Simulation summary

Crystal, Symmetry, System, Functional, Remark, Result
"bare CoSi2(111), ending in a Si-Co-Si trilayer", -, "ordered monolayer of the thiol C8H18S (R-SH → RS* + ½ H2, R = octyl)", optB88-vdW on rev-vdW-DF2 geometries, this kind of calculation missed its lab check, "most stable coverage by energy per molecule (among 3.28, 4.1 and 5.47) 3.28 molecules/nm²"
"aqueous conversion of [Co(C2H3N3)2(H2O)4]³⁺ (octahedral, singlet, ligand bound by 2 ring N, protonated at ring N ×2) to [Co(C2H3N3)(C2H4N3)(OH)(H2O)3]³⁺ (octahedral, quintet, ligand bound by 2 ring N, protonated at ring N ×3)", -, "balanced by liquid water; ligand, in any protonation state: 1,2,4-triazole", ωB97M-V/SMD//B3LYP-D4 with no outer waters, not checked against measurements, ΔG°(25 °C) 69.9 kJ mol⁻¹
non-polar Pbcn phase of HfO2 with 3.12% of the cations replaced by Ca and 3.12% by W, -, "stress-free, one quasi-random Hf30CaWO64 cell", HSE06 on r2SCAN+rVV10 geometries, not checked against measurements, calculated band-gap energy (counting any defect levels) 4.5 eV
silicon dangling bond back-bonded to three carbon atoms near the interface of SiO2 on the polar basal faces of 4H-SiC (model #3), -, "0.6 Å into the 4H-SiC from interface 1, the Si face, (0001), of 4H-SiC against SiO2, total charge 0, reaction: Si• + HCl → Si-Cl + H", r2SCAN + transition-state theory with a kT/h prefactor, "one path at one site in one model; the released atom ends up bonded, not free; not checked against measurements", "log10 kf (kf in s⁻¹, ZPE-corrected) at 125 °C 6.3; log10 kf (kf in s⁻¹, ZPE-corrected) at 400 °C 9.2; log10(k_reverse [s⁻¹]) at 125 °C, incl. ZPE -23.3; log10(k_reverse [s⁻¹]) at 400 °C, incl. ZPE -8.3"
Mo-site-doped 2H-MoTe2 (P63/mmc) with an atomic ratio Hf/(Mo + Hf) of 4.17% (5.4×10²⁰ cm⁻³), -, "bulk layered crystal, periodic array of neutral dopants, at the undoped r2SCAN+rVV10 lattice, site symmetry mm2, no spin-orbit coupling", TASK on r2SCAN+rVV10 geometries, "not checked against measurements; another form is close in energy, and other methods may prefer it", "calculated center of gravity of the majority-spin in-gap impurity band relative to the valence-band maximum 0.73 eV; calculated bottom of the majority-spin impurity band in the band gap, measured from the valence band maximum 0.55 eV; calculated top of the spin-up (majority) in-gap impurity band, referenced to the valence band top 0.82 eV; occupancy of the majority-spin in-gap impurity band 0.0 %; Hf character of the majority-spin in-gap impurity band 1 %; weight on the first coordination shell of Hf of the majority-spin impurity band (IB) within the bandgap 7 %"
Cd–Se bond cleavage in Cd(OH)(H2O)2-SeH (a cluster model of CdSe) by OH⁻ in aqueous solution, -, "3 further explicit waters, etchant at 1 mol/L, hydrolysis", r2SCAN-D4/SMD//B3LYP-D4, this method missed its lab check; includes the metal's uptake of water; the metal may hold too few waters, free energy of the pre-reaction complex with respect to the isolated reactants at 25 °C -30.3 kJ mol⁻¹; Gibbs free energy of activation for Cd–Se bond cleavage at 25 °C relative to the separated reactants 31.2 kJ mol⁻¹; free energy of the product complex with respect to the isolated reactants at 25 °C 19.5 kJ mol⁻¹
isolated Cu adatom on Al(111) with 25% Pd in the top layer, -, -, r2SCAN+rVV10, "the adatom is metastable, as it's lower once it enters or rearranges the surface; the adatom is partly embedded, or the surface buckles under it; probably depends on the cell's size; the added element's arrangement is assumed", energy change for site exchange with a surface atom -0.315 eV
α-Al2O3, R-3c, "Pt on Al's site, charge +2, spin 1/2, about C1 symmetry, nucleus: O with 3 Al at 1.89 to 2.18 Å and 1 Pt at 1.90 Å, 1.9 Å from the atom with the most spin", HSE, -, ¹⁷O HFC principal value Aii (lowest in magnitude) 25.8 MHz; principal component of A(¹⁷O) with the second-largest magnitude 27.8 MHz; principal component of A(¹⁷O) with the largest absolute value -145 MHz; core-polarization contribution to the ¹⁷O isotropic hyperfine coupling constant 48.8 MHz